When H at an interstitial site in low-density amorphous InGaZnO4, ρ = 4.75 g cm⁻³ (model 5 (168 atoms/cell)) is calculated with DD-PBE0 + transition-state theory with r2SCAN prefactors (remark: a learned potential made the glass; the activation energy is too high, to judge by measurements), the activation energy E_a for diffusion of the defect with charge +1 between 100 and 400 °C is 1.54 eV and the log10 of the diffusion pre-exponential factor D_0 in cm²/s, charge state +1, 100 to 400 °C is -1.0.